compound, space group, case, functional, remark, result
magnesium metal, I4/mmm, cell and coordinates from the r²SCAN meta-GGA, LAK + Boltzmann transport with a constant mean free path, the same calculation in r2SCAN missed its lab check; in the main functional it relaxed into a higher symmetry; the lattice has imaginary phonons at 295 K in one or more functionals, "normal Hall coefficient at 295 K (low field along a, negative for n-type conduction) -0.268 ×10⁻¹⁰ m³/C; low-field ordinary Hall coefficient RH at 295 K for B ∥ c -0.271 ×10⁻¹⁰ m³/C; ordinary Hall effect (OHE) coefficient averaged over orientations at 295 K (weak field, negative for electrons) -0.269 ×10⁻¹⁰ m³/C"
rock salt Al0.75Sc0.25N with Zn on 2.08% of the cation sites and Si on 2.08% of the cation sites, -, "stress-free, one quasi-random Al34Sc12SiZnN48 cell", r2SCAN+rVV10, not checked against measurements, a-axis lattice parameter 4.172 angstrom
H-terminated Ge(001)-(2×1), -, "reaction H* + H* → H2(g) (recombinative desorption) with one atom from each of two neighbouring top atoms that aren't dimerised (GeH-H and SnH-H), periodic surface cell, 2.56 nm²", transition-state theory on rev-vdW-DF2//r2SCAN+rVV10, r2SCAN+rVV10 missed its lab check on barriers; a lower path may exist, base-10 logarithm of the barrier-crossing rate constant in s⁻¹ at 300 °C 2.2; base-10 logarithm of the barrier-crossing rate constant in s⁻¹ at 400 °C 4.0; base-10 logarithm of the barrier-crossing rate constant in s⁻¹ at 500 °C 5.3
clean Mo(110) surface, -, "reaction RuCp2 → C10H9Ru* + H* (by C-H scission; RuCp2 = bis(cyclopentadienyl)ruthenium), simulation cell cross-section 1.12 nm²", r2SCAN+rVV10, this method missed its lab check on barriers; crowded by its periodic images, transition-state energy relative to the separated reactants -3.33 eV
elementary step CH3CH2CH2CH* + * → CH3CH2CH2C* + H* on W(110), -, -, RPBE//rev-vdW-DF2, -, activation barrier relative to the adsorbed reactant 0.10 eV
clean Ir(111) surface, -, "Cl atom (in C2H6ClSi; bonded to Si, and to Ir of the surface) of reacted SiMe2Cl2 (split into C2H6ClSi (on Ir) and Cl (on Ir)), θ = 0.98 nm⁻²", r2SCAN ΔSCF on r2SCAN+rVV10 geometries, not checked against measurements; other products may be lower, "core-level Cl 2p3/2 binding-energy shift (relative to Cl bonded to Si in gaseous SiMe2Cl2, after adding the adsorbate-free surface's work function) -1.51 eV; initial-state part of the Cl 2p3/2 shift (relative to Cl bonded to Si in gaseous SiMe2Cl2, after adding the adsorbate-free surface's work function) 1.43 eV; final-state (screening) part of the Cl 2p3/2 shift (relative to Cl bonded to Si in gaseous SiMe2Cl2, after adding the adsorbate-free surface's work function) -2.94 eV"
free-standing (112) slab of tetragonal (P42/nmc) HfO2 with 8 cation layers, -, "indexed with a = 3.6 Å, b = 3.6 Å, c = 5.2 Å, O adatoms in a peroxo configuration, 3 per 36 Å² cell on each face", r2SCAN+rVV10, not checked against measurements; it may have no barrier to the lower form; only metastable, "bulk-referenced out-of-plane strain between cation planes 1 and 2 (labeled from the surface, two-face average) -3.0 %; bulk-referenced out-of-plane strain between cation planes 2 and 3 (labeled from the surface, two-face average) 1.4 %; bulk-referenced out-of-plane strain between cation planes 3 and 4 (labeled from the surface, two-face average) 2.4 %; bulk-referenced out-of-plane strain between cation planes 4 and 5 (labeled from the surface, two-face average) -2.9 %"
an isolated pair of neutral Mn and Te atoms, -, lowest electronic state found, scalar-relativistic r2SCAN, -, HOMO energy at 1.3 Å -5.01 eV; HOMO energy at 1.4 Å -4.97 eV; HOMO energy at 1.5 Å -5.12 eV; HOMO energy at 1.6 Å -5.16 eV; HOMO energy at 1.8 Å -5.12 eV; HOMO energy at 2 Å -5.15 eV
perovskite CaZrO3, -, "stress-free, space group Pnma, pseudocubic axes a ≤ b ≤ c, single domain at 0 K and fixed strain", r2SCAN+rVV10 with PBEsol's Born charges and ε∞, -, εa(0) 49.5; static dielectric constant along b 29.1; εc(0) 29.1
"hydrogen interstitial defect in a-In-Ga-O, In/Ga = 3/1", -, "H attached to In (1.82 Å) and a second In (2.21 Å), 2.52 Å from the closest O, charge state q = -1", DFT (r2SCAN), a learned potential made the glass; this method's wavenumbers just missed their lab check, harmonic ν_max of H 1468 1/cm; q_Bader(H) -0.45 e
amorphous SiO2 with 4.1 OH per nm², -, "reaction O-[C2H6ClSi]* + Hf(NMe2)4 → O-Hf(NMe2)3* + [C2H6ClSi]NMe2 (Hf(NMe2)4 = tetrakis(dimethylamido)hafnium) at a full inhibitor layer of dichlorodimethylsilane (bound by SiMe2Cl2 + H* → SiC2H6Cl* + HCl; 2.8 per nm²), less one molecule per cell,, 1.45 nm² cell, gas at 10 Pa", transition-state theory on r2SCAN+rVV10, "not checked against measurements; from a constrained structure, not a true saddle; one patch of a glass that a learned potential made; the slab has a lower form; the true top may be higher; with estimated vibrations", log10 of the attempt frequency for reaction from the adsorbed state in s⁻¹ at 250 °C 9.9; log10(k/s⁻¹) from the adsorbed state at 250 °C 2.6
elementary step CH3NC(CH3)NCH2* + * → CH3NC(CH3)NCH* + H* on Ru(0001), -, -, r2SCAN+rVV10//rev-vdW-DF2, not checked against measurements, "reaction energy E_rxn, non-interacting separate adsorbates -0.23 eV"
the gas-phase dissociation In(CF3)⁻ → In⁻ + CF3, -, -, ωB97M-V//ωB97X-D3(BJ), not checked against measurements; an atom's spin-orbit lowering may be too small, dissociation energy D_0 3.03 eV
underdense amorphous InGaZnO4 of density 5.53 g/cm³, -, "O atom (bonded to 3 In at 2.01 to 2.59 Å), quenched structure 4, no defects", DFT (r2SCAN), such values missed their lab check; a learned potential made the glass, ¹⁷O C_Q 4.80 MHz; quadrupolar asymmetry 0.30
amorphous phase of In-Ga-Zn-O with 1:1:4 cation stoichiometry, -, "O atom (neighbours Zn at 1.95 Å (which has 4 O), Zn at 1.96 Å (5 O), In at 2.13 Å (5 O); 2.34 Å from the defect) at interstitial H (charge -1; as H on metal; nearest metals Zn at 1.7 Å, Zn at 1.8 Å, Zn at 2.2 Å, Zn at 2.7 Å and Zn at 2.9 Å)", LAK ΔSCF on r2SCAN geometries, "not checked against measurements; a learned potential made the glass; usually not the lowest form at this charge; without the cell's charged background, about 0.2 eV higher per unit of positive charge", "O 1s chemical shift in binding energy, referenced to the average of all O sites in the defect-free film -0.97 eV"
beta-Si3N4, P63/m, "Ag on Si's site, in its lowest form at each charge", hybrid DFT (HSE06), the supercell may bias an open shell's anisotropy; not checked against measurements, "strain derivative of the defect formation energy, dE_f/dε, for biaxial tension in the (001) plane, q = -2, EF at the VBM -318 meV/%; strain derivative of the defect formation energy for uniaxial stress along [100] (tensile strain positive), charge state -2, EF at the VBM, minimum over defect orientations -155 meV/%; max. dE_f/dε over orientations (uniaxial stress ∥ [100], tensile ε > 0, q = -2, EF = E_VBM) -9 meV/%"
reaction Al(CH3CH(CH3)O)* → Al* + CH3CH(CH3)O* on Al-terminated γ-TiAl(110), -, -, RPBE//rev-vdW-DF2, this method puts whole depositions too far uphill, "reaction energy E_rxn, non-interacting separate adsorbates 0.68 eV"
HfO2 (Pca2₁) doped with Ce at 6.25% of the cation sublattice, -, "single-domain (111) epitaxial film at -3% in-plane biaxial strain, single Hf30Ce2O64 SQS, 1 ∥ long axis, 3 ∥ polarization defined relative to the fluorite phase", DFT-LDA, not checked against measurements, elastic stiffness constant C11 467 GPa; elastic stiffness constant C22 431 GPa; elastic stiffness constant C33 396 GPa; elastic stiffness constant C23 157 GPa; elastic stiffness constant C13 168 GPa; elastic stiffness constant C12 209 GPa
"Er-substituted Pbca Hf0.5Zr0.5O2 (antipolar orthorhombic), Er/(all cations) = 18.8%, compensating O vacancy site fraction = 4.69%", -, "zero stress, one Hf13Zr13Er6O61 special quasirandom structure (SQS)", HSE06 on r2SCAN+rVV10 geometries, not checked against measurements; the polar phase is strongly distorted; a more distorted form of the stress-free polar phase is lower; the antipolar phase is strongly distorted; a more distorted form of the stress-free antipolar phase is lower, energy relative to the polar o-phase (Pca2_1) -20.3 meV per formula unit
gas-phase reaction TeH(OMe) → TeH + OMe, -, -, PBE0-D3(BJ), -, "R(Te-O_LG) in the reactant, LG = leaving group 1.957 angstrom; total Mayer-Wiberg bond order to the leaving ligand 0.82; relaxed force constant of the bond that breaks 317 N/m; total Bader charge of the departing ligand in the reactant complex -0.55 e; vertical bond dissociation energy, electronic energy only 228 kJ/mol"
amorphous In-Zn mixed oxide with a molar In-to-Zn ratio of 1:5, -, "Zn atom (neighbours O at 1.88 and 1.89 Å; nearest metal Zn at 2.48 Å; 2.3 Å from the defect) with the most spin in its sphere at an O vacancy (charge +1; the missing O was bonded to 1 In and 3 Zn; nearest metals Zn at 1.7 Å, Zn at 2.3 Å, Zn at 2.4 Å, In at 2.6 Å and Zn at 3.3 Å)", LAK on r2SCAN geometries, a learned potential made the glass; this form is never the stable one in HSE06, Ns↑ − Ns↓ in the atom's PAW sphere 0.077 electrons; p-orbital spin population in the atom's PAW sphere 0.065 electrons; d-orbital spin population in the atom's PAW sphere 0.005 electrons
amorphous phase of In-Ga-Zn-O with 4:1:1 cation stoichiometry, -, "48 In atoms, quenched structure 4, no defects", DFT (r2SCAN), "such values missed their lab check, which had only other elements; a learned potential made the glass", average magnitude of the ¹¹⁵In quadrupole coupling constant C_Q over all In atoms 195 MHz; average absolute nuclear quadrupole coupling constant (C_Q) of ¹¹⁵In for the 18 sites with 5-fold oxygen coordination 214 MHz; average absolute nuclear quadrupole coupling constant (C_Q) of ¹¹⁵In for the 28 sites with 6-fold oxygen coordination 186 MHz
SiO2 on Si0.75Ge0.25(001) pseudomorphic to Si, -, Si atom (bonded to 2 O at 1.64 to 1.65 Å and 2 Si at 2.31 to 2.33 Å; 0.9 Å into the Si0.75Ge0.25 from the interface) in a stack, r2SCAN ΔSCF on HSE06 geometries, atoms' shifts narrowly missed their lab check; one small model of the interface; the alloy is an ordered stand-in; the frozen core made Si's shifts 12% too large in test molecules, Si 2p core-level shift with respect to the mean binding energy in the Si0.75Ge0.25 interior 1.69 eV
O vacancy with added N near the amorphous SiO2/amorphous InGaZnO4 interface (model 2), -, "in the amorphous InGaZnO4, 1.2 Å away from interface 1", DFT (r2SCAN), one site in one model; the defect moves or rebonds away from this site; a nearby site is lower; a lower structure may be missing; not checked against measurements, "binding energy of N relative to a free N atom (positive if bound), charge state +2 before and after binding 2.42 eV; N binding energy with EF at midgap of a-InGaZnO4 (free-atom reference, positive = bound) 3.01 eV; binding energy Eb referenced to an isolated N atom, positive for a bound state, for the Fermi level at the conduction band minimum of amorphous InGaZnO4 4.32 eV"
I2-type stacking fault in the (0001) plane of random substitutional hcp Ru0.917Al0.083, -, solute atoms not allowed to segregate, PBEsol on r2SCAN geometries, the same calculation in r2SCAN missed its lab check, γSF 439 mJ/m²
aluminum nitride, P6_3mc, "decohesion at a (10-10) layer of interstitial hydrogen atoms, wurtzite, 1.62 H atoms/nm² (1 per 4 primitive surface cells), charge-neutral supercell, cleaved across an interlayer spacing of 1.79 Å, both faces terminated by Al and N", r2SCAN+rVV10 on r2SCAN geometries, not checked against measurements; may depend on the slab's thickness, segregation energy per H atom from the bulk to the relaxed fracture surface (negative for an embrittler) -3.11 eV; relative shift of the relaxed separation work from the pure-crystal value -15.4 %; Griffith work of fracture after relaxation (both fracture surfaces together) 4.43 J/m2
the reaction AlH(Me-amd)* → Al(Me-amd)* + H* on Al/Ir-terminated IrAl(110), -, "Me-amd: N,N'-dimethylacetamidinate", harmonic transition-state theory on rev-vdW-DF2, this method missed its lab check on barriers, "log10 of the site-normalized backward rate constant in s⁻¹ at unit coverages, 300 °C 11.3"
reaction [BiF(H2O)7]²⁺ + F⁻ ⇌ [BiF2(H2O)5]⁺ + 2 H2O in aqueous solution, -, -, DLPNO-CCSD(T)/CBS//B3LYP-D4 plus ωB97M-V/SMD solvation with no outer waters, the same calculation in ωB97M-V/SMD missed its lab check; the method's mean absolute error on like measurements is 9.5 log units, log10 K_assoc at T = 25 °C 22.1
zinc-blende GaP, F-43m, "O on P's site, charge -1, no free-carrier scattering, 1e20 defects/cm³", HSE06 (partly with r2SCAN force constants) + T-matrix and Boltzmann transport, "the same calculation in r2SCAN missed its lab check on dopants that give free carriers; the defect's scattering is probably a little low; from a small supercell, whose images affect the defect strongly", "avg. phonon-defect scattering rate (ΔIFC only, f = 0.5 THz) 0.040 ns⁻¹; avg. phonon-defect scattering rate (ΔIFC only, f = 1 THz) 0.77 ns⁻¹; avg. phonon-defect scattering rate (ΔIFC only, f = 1.5 THz) 6.6 ns⁻¹; avg. phonon-defect scattering rate (ΔIFC only, f = 2 THz) 130 ns⁻¹; avg. phonon-defect scattering rate (ΔIFC only, f = 3 THz) 82 ns⁻¹"
"Si(100)-(2×1), with one F on each dimer atom", -, "Al atom (in C2H6Al; bonded to 2 C, and to 2 F of the surface) of reacted AlMe3 (split into C2H6AlF (with F from the slab, on F) and CH3 (on Si)), coverage 0.85 per nm²", PBEsol ΔSCF on r2SCAN+rVV10 geometries, "its lab check passed, but had no case like this; its calibration, in a metal, may not carry over; other products may be lower", aluminum 2p3/2 ionisation energy referred to the adsorbate-free surface's vacuum level after calibration against a single measured line 79.52 eV
isolated system of one neutral neon atom and one neutral rhodium atom, -, "lowest state found, a positive value means Rh is the positive end of the dipole", scalar-relativistic r2SCAN, -, electric dipole moment μ(r = 0.2 Å) -1.56 D; electric dipole moment μ(r = 0.25 Å) 0.18 D; electric dipole moment μ(r = 0.3 Å) 0.23 D; electric dipole moment μ(r = 0.35 Å) 0.77 D; electric dipole moment μ(r = 0.4 Å) 1.22 D; electric dipole moment μ(r = 0.45 Å) 1.87 D
gas-phase dissociative ionization e⁻ + CF3CH=CF2 → CF3CHCF⁺ (rearranged) + F + 2 e⁻, -, "parent molecule: 1,1,3,3,3-pentafluoropropene", ωB97M-V//ωB97X-D3(BJ), -, 0 K thermochemical threshold energy 12.39 eV